We ran DFT (r2SCAN) on an ordered alloy with Te substituting for 1 of 16 Cu atoms in Cu (copper) (space group Fm-3m) (neutral Cu15Te cell of space group Im-3m, uniaxial tension along [110], other stress components relaxed) and found that its separation of the neighboring copper atoms pulled apart most under tensile loading to 8.8% strain is 2.795 Å and its separation of the neighboring copper atoms pulled apart most under tensile loading to 10% strain is 2.842 Å.
When an O atom (bonded to 1 In and 2 Ga; 3.89 Å from the defect) at interstitial H (charge -1; as a hydroxyl; nearest metals In at 2.5 Å, Ga at 2.6 Å, Ga at 2.6 Å, In at 3.0 Å and Ga at 3.2 Å) in amorphous In-Ga-O with In:Ga = 1:5 is calculated with DFT (r2SCAN) (remark: not checked against measurements; a learned potential made the glass; metals trap two of the electrons, and in HSE06 such forms are almost never as stable as charge +1; without the cell's charged background, about 0.2 eV higher per unit of positive charge; with the core hole its sign may differ), the initial-state O 1s binding energy relative to the average for oxygen in the defect-free film is 0.26 eV and the O 1s BE shift (initial state only, same atom, defective minus pristine) is 0.11 eV.
We ran LAK on r2SCAN geometries on a Zn atom (bonded to 4 O; 3.93 Å from the defect) at interstitial H (charge +1; as a hydroxyl; nearest metals Ga at 2.4 Å, Zn at 2.4 Å, Ga at 2.6 Å, Ga at 3.1 Å and Ga at 3.3 Å) in amorphous Ga-Zn-O with Ga:Zn = 2:1 (remark: such values missed their lab check; a learned potential made the glass) and found that its ⁶⁷Zn quadrupole coupling constant (C_Q) is -25.5 MHz.
We ran ωB97X-D3(BJ) on the gas-phase abstraction Ir(Me-amd)(CO)2 + O → Ir(CH3NC(CH3)NCH2)(CO)2 + OH (Me-amd: N,N'-dimethylacetamidinate) and found that its partial atomic charge (Hirshfeld) on Ir in product 1 is 0.03 e, its newly formed O–H bond distance in product 2 is 0.98 Å, its BO_Mayer(O–H) of the new bond in product 2 is 0.99 and its Hirshfeld charge at the O center of the second product is -0.17 e.
When the elementary step HCOOH* → HCOO* + H* on CH2CHCHCH2-covered Ru(0001) with 2.0 preadsorbed CH2CHCHCH2 per nm² (supercell area of 1.02 nm²) is calculated with harmonic transition-state theory on rev-vdW-DF2 (remark: this method missed its lab check on clean surfaces' barriers), the base-10 logarithm of the forward reaction rate constant in s⁻¹ at 200 °C is 13.0, the base-10 logarithm of the forward reaction rate constant in s⁻¹ at 300 °C is 13.1, the base-10 logarithm of the forward reaction rate constant in s⁻¹ at 400 °C is 13.1 and the log₁₀(k_−1/s⁻¹), reverse step, per site with θ = 1 for each reacting adsorbate, T = 300 °C is 4.0.
When Ti on Zr's site next to interstitial F in monoclinic ZrO2 (space group P21/c) (charge -2, spin 1/2, about C1 symmetry, nucleus: Zr with 7 O at 2.08 to 2.25 Å, 3.39 Å from the atom with the most spin) is calculated with DD-PBE0 on HSE06 geometries (remark: hardly checked against measurements for such a metal; the isotropic part lacks core polarization), the ⁹¹Zr anisotropic hyperfine coupling constant b (A∥ = a + 2b) is 0.29 MHz.
We ran RPBE//r2SCAN+rVV10 on the reaction H(g) + F* → HF(g) (abstraction by a radical) at a surface Si atom at a step's edge on otherwise H-covered 4H-SiC(000-1) with bilayer steps (a neighbouring Si bears H, 2.62 nm² cell) (remark: not checked against measurements) and found that its ΔE_ads before reaction (negative if bound) is 0.08 eV, its energy of reaction from isolated reactants to adsorbed products, before any product desorbs is 0.10 eV and its desorption energy of the gaseous product is 0.22 eV.
When the reaction Zr* + 4 F* + 2 NH3(g) → ZrF2(NH2)2(g) + 2 HF(g) at the added Zr atom (originally bonded to 6 F) on β-ZrF4(100) with one added ZrF4 unit (1.54 nm² cell) is calculated with r2SCAN+rVV10 (remark: this method missed its lab check on which materials etch), the ΔE_rxn per atom removed (overall reaction) is 4.59 eV.
We ran r2SCAN+rVV10 on the reaction Ta-N + H2 → Ta-H + H-N of one molecule with one Ta-N bond in amorphous Ta3N5 (at one 2.2 Å bond picked for a low transition state and for a low product, with the attacked Ta bonded to 6 N, and the leaving N to 3 Ta at angles of 94° and 172° to the bond) (remark: barely checked against measurements; a learned potential made the glass; probably about 0.2 eV too low, to judge by coupled cluster on molecules; the search is unsure in glasses with a metal; the attacked bond doesn't fully break) and found that its E(TS) − E(free molecule) − E(empty glass) is 0.71 eV and its E_a (from the molecule's lowest state next to the bond) is 0.24 eV.
We ran transition-state theory on HSE06-D3(BJ)//r2SCAN+rVV10 on the ligand transfer F* + SiCl4 → Cl* + SiFCl3, which hands Cl to a top Li atom (originally bonded to 5 F) on LiF(100) (1.18 nm² cell) (remark: r2SCAN+rVV10 missed its lab check on barriers; a higher saddle may lie on the way; a lower path may exist; the saddle covers only a later part of the step) and found that its log10 of the rate per empty site in s⁻¹ for gas-phase reactant at 1 Torr crossing the barrier at 150 °C is -3.1, its log10 of the rate per empty site in s⁻¹ for gas-phase reactant at 1 Torr crossing the barrier at 250 °C is -2.3, its log10 of the rate per empty site in s⁻¹ for gas-phase reactant at 1 Torr crossing the barrier at 350 °C is -1.7, its log10 of the first-order rate constant in s⁻¹ for reaction of the adsorbed reactant at 150 °C is 0.7, its log10 of the first-order rate constant in s⁻¹ for reaction of the adsorbed reactant at 250 °C is 2.8 and its log10 of the first-order rate constant in s⁻¹ for reaction of the adsorbed reactant at 350 °C is 4.3.
When atomic Cl on Ni-precovered (7.8 nm⁻²) Ni/Si-terminated NiSi(111) (supercell area of 1.16 nm²) is calculated with rev-vdW-DF2, the q_ads (Bader) is -0.51 e, the change in surface work function after adsorption is 0.29 eV and the highest harmonic wavenumber of the adsorbate is 264 cm-1.
When the band of the Si-O stretch of OH bonded to Si (mixed with the motion of the slab's own bonds; the higher in wavenumber of 2 such; 2 modes per cell) at the reacting site after the step O-Ru(C5H5)* + HCOOH → O-Ru(O2CH)* + CpH (earlier: RuCp2 binds at O-H and loses Cp as CpH) on α-cristobalite SiO2(101) with 4.9 single silanols per nm² (1.6 nm² cell) is calculated with r2SCAN+rVV10 (remark: such values missed their lab check in r2SCAN+rVV10; the product may have lower forms), the position of the band's lowest-lying mode in the harmonic approximation is 973 cm-1 and the harmonic vibrational frequency of the band's highest mode is 991 cm-1.
We ran RPBE//rev-vdW-DF2 on CH2CHCH2 adsorbed on θ-CuAl2(101) (Al/Cu-terminated) (remark: the same calculation in rev-vdW-DF2 missed its lab check; the surface itself rearranges) and found that its E_form using CH4 gas and H2 gas as references is 3.56 eV.
We ran RPBE on rescaled rev-vdW-DF2 geometries on Si/Ti-terminated C54-TiSi2(131) with one Si atom 2.8 Å below the surface replaced by Ni (shortest axis a, longest axis c) (remark: the same calculation in rev-vdW-DF2 missed its lab check on pure metals) and found that its E_sub (Ni replacing Si, vs. solid Si and FM solid Ni) is 0.64 eV and its solute segregation energy (zero at the corresponding site 4.6 Å deep, negative where this site is more stable) is -0.42 eV.
When the oxidation of the Ge-Si bond in the SiGe cluster model Ge(OH)F2-SiH3 by aqueous peracetic acid (alternative path (not the lowest found) via multi-step oxidation, 3 extra explicit waters, 1 M etchant) is calculated with r2SCAN-D4/SMD//B3LYP-D4 (remark: this method missed its lab check; rough, as a constrained structure stands in for a saddle; ωB97M-V's barriers for Ge and SiGe are far above those from measured etch rates), the overall free-energy barrier ΔG‡ (25 °C, largest climb from the reactants or any earlier minimum) is 38.6 kJ mol⁻¹.
When HfO2 (Pca2₁) doped with Ti at 12.5% of the cation sublattice ((001)-oriented film at 0% epitaxial strain, biaxial, one Hf28Ti4O64 special quasirandom structure, uniform switching in which polar layers become spacers and vice versa) is calculated with r2SCAN+rVV10 (remark: this method missed its lab check; real films switch at far lower fields), the intrinsic switching field from the maximum slope of the energy path, forward is 19.3 MV/cm and the backward intrinsic coercive field (maximum-slope estimate from the switching path) is 20.7 MV/cm.
When a Zn atom (bonded to 4 O; 3.48 Å from the defect) at an O vacancy with one H 4.1 Å away (charge -1; as H on metal; the missing O was bonded to 1 In and 3 Zn; the metals nearest to the vacant site are In at 1.4 Å, Zn at 1.8 Å, Zn at 2.1 Å, Zn at 2.7 Å and Zn at 3.3 Å) in amorphous In-Zn-O with In:Zn = 1:3 is calculated with DFT (r2SCAN) (remark: such values missed their lab check; a learned potential made the glass; it may ionize in a larger cell; metals trap two of the electrons, and in HSE06 such forms are almost never as stable as charge +1; the sign means little, as η is near 1), the ⁶⁷Zn quadrupole coupling constant (C_Q) is -27.7 MHz and the quadrupolar asymmetry parameter η_Q is 0.91.
When the reaction Si-C + HCl → Si-Cl + H-C of one molecule with one Si-C bond in amorphous SiOCN with 11% H (modelled as Si40O40N18C10H14) (at one 1.98 Å bond picked for a low product, with the attacked Si bonded to 2 O, 1 N and 1 C, and the leaving C to 2 H and 2 Si at angles of 97°, 109° and 140° to the bond, in the product) is calculated with r2SCAN+rVV10 (remark: the glass is a bond-switching model), the Si–C distance (attacked atom to leaving atom) is 3.58 Å, the d(Si–Cl) between the attacked atom and the Cl from the molecule is 2.04 Å, the r(Cl_mol···H_transferred) is 2.71 Å and the r(leaving C···transferred H) is 1.09 Å.
When ZrO2 (Pca2₁) doped with Ti at 12.5% of the cation sublattice (ε_xx = ε_yy = 0% referred to the polar phase's (111) plane, this phase's own lowest-energy orientation, one SQS realization, Zr28Ti4O64) is calculated with HSE06 on r2SCAN+rVV10 geometries (remark: not checked against measurements), the ΔE relative to the polar Pca2_1 film is 0.0 meV per formula unit.
We ran BEEF-vdW on rev-vdW-DF2 geometries on an ordered monolayer of the phosphonic acid C6H2F5O3P (R-PO(OH)2 → RPO3H* + ½ H2, R = pentafluorophenyl) on pristine NiAl(110) (remark: not checked against measurements; a small difference, which magnifies errors) and found that its differential reaction energy per molecule from 2.89 to 3.46 molecules/nm² (negative = favorable) is -1.6 eV and its differential reaction energy per molecule from 3.46 to 4.33 molecules/nm² (negative = favorable) is -0.9 eV.
When an O atom (bonded to 4 In at 2.16 to 2.24 Å) in a-In–Ga–Zn–O with cation ratio In:Ga:Zn = 4:1:1 (pristine, quenched model 7) is calculated with r2SCAN with semicore states (remark: such values missed their lab check; a learned potential made the glass; the sign means little, as η is near 1), the ¹⁷O quadrupole coupling constant (C_Q) is 1.59 MHz.
We ran r2SCAN-D4//ωB97X-D3(BJ) on the gas-phase ligand exchange Ir(Me-amd)(CO)2 + SiH3N(CH3)2 → Ir(N(CH3)2)(CO)2 + SiH3N(C(CH3)(NCH3))(CH3) (Me-amd: N,N'-dimethylacetamidinate) (remark: not checked against measurements) and found that its Δ_rH(298 K) is 91.8 kJ mol⁻¹.
When SiH(CH3)3* on Pt(111) is calculated with detailed balance with unit sticking on rev-vdW-DF2 (remark: this method missed its lab check on binding energies), the log10 of the rate constant for desorption in s⁻¹ at 200 °C is 9.9, the log10 of the rate constant for desorption in s⁻¹ at 300 °C is 10.8 and the log10 of the rate constant for desorption in s⁻¹ at 400 °C is 11.4.
When the insertion reaction SiCl(CH3)3 + GeH2 → CH3GeH2SiCl(CH3)CH3 in the gas phase is calculated with transition-state theory with Eckart tunneling on PW6B95-D3(BJ)//ωB97X-D3(BJ) (remark: the same calculation in ωB97M-V missed its lab check on rates; may be far slower at low pressure), the log₁₀ of the second-order rate constant (cm³ molecule⁻¹ s⁻¹) in the infinite-pressure limit at 100 °C is -24.3, the log₁₀ of the second-order rate constant (cm³ molecule⁻¹ s⁻¹) in the infinite-pressure limit at 200 °C is -22.2, the log₁₀ of the second-order rate constant (cm³ molecule⁻¹ s⁻¹) in the infinite-pressure limit at 300 °C is -20.8 and the log₁₀ of the second-order rate constant (cm³ molecule⁻¹ s⁻¹) in the infinite-pressure limit at 400 °C is -19.7.